DFT results

HgTe (F-43m), (110) surface, 11.5 Å film by PBE => EA 4.3 eV; vs measured: HgTe (F-43m): electron affinity 5.5 eV
monoclinic ZrO2 (P21/c), (001) surface, 7.8 Å film by HSE06@PBE => EA 2.6 eV; vs measured: ZrO2 (phase not stated): electron affinity 2.5 eV
InGa2As3 (Cmc2_1, #36), (110) slab, 12.0 Å thick by PBE+D3(BJ) => EA 4.0 eV
PbSe (lead selenide) (Cmcm, #63), 2D sheet, 4 ML by PBE0@PBE => EA 3.1 eV; vs measured: PbSe (Fm-3m): electron affinity 4.2 eV
LiAsSe2 (Cc), (010) surface, 13.5 Å film by PBE => EA 4.5 eV
TeO2, (001) film, about 9 Å thick, with Si for the outermost Te by HSE06@PBE => EA 2.7 eV
chalcopyrite copper gallium diselenide, (110) slab, 8.0 Å thick by LDA => EA 4.4 eV; vs measured: CuGaSe2 (I-42d): electron affinity 4 eV
GeSe2 (germanium diselenide) (I-42d, #122), (110) slab, 12.9 Å thick by r2SCAN+D3(BJ) => EA 4.7 eV
CaLiAs (P-62m, #189), (10-10) slab, 12.4 Å thick by r2SCAN => EA 1.9 eV
ordered Si0.5Ge0.5C (P-4m2, #115), (100) slab, 7.9 Å thick hydrogen-passivated film by PBEsol => EA 2.7 eV
3C-silicon carbide, (110) slab, 10.8 Å thick hydrogen-passivated film by PBE => EA 3.3 eV
InGaO3 (R-3, #148), (0001) slab, 18.8 Å thick by PBE+D3 => EA 4.4 eV
InGaPAs, slab cut parallel to the (11-20) plane, ca. 8 Å thick, in the ordered crystal's own setting, outermost As sites occupied by N by PBEsol => EA 4.3 eV
w-boron nitride (P6_3mc, #186), (11-20) slab, 5.1 Å thick by PBE => EA 2.6 eV; vs measured: BN (cubic, F-43m): electron affinity -0.3 eV
ZnO (zinc oxide), slab cut parallel to the (10-10) plane, approx. thickness 11 Å, Cd instead of the outermost Zn by HSE06@PBE => EA 4.5 eV
HfPtSi (F-43m, #216), (110) slab, 10.8 Å thick by PW91 => EA 3.6 eV
Al4TeSeS2, 2D sheet by LAK (remark: doubtful) => EA 3.5 eV
ferroelectric orthorhombic hafnia, (100) slab, 7.8 Å thick by HSE06@PBE => EA 2.5 eV; vs measured: HfO2 (phase not stated): electron affinity 2.5 eV
matlockite (PbFCl), (100) slab, 4.0 Å thick by PBE => EA 3.5 eV
BiSbI6 (R3, #146), 2D sheet, 3 ML by PBE+D3(BJ) => EA 3.9 eV
W3S4Se2 (Cm, #8), 2D sheet, thickness 1 layer by PBE (remark: doubtful) => EA 3.9 eV
ordered Sn0.5Si0.5O2 (C222_1, #20), (110) slab, 10.2 Å thick by PBEsol => EA 5.9 eV
In2Ga2AlAs5 (R3m, #160), (11-20) slab, 6.3 Å thick by HSEsol => EA 4.5 eV
ordered In0.5Ga0.5N (I-42d, #122), (110) slab, 6.8 Å thick by PBE => EA 4.6 eV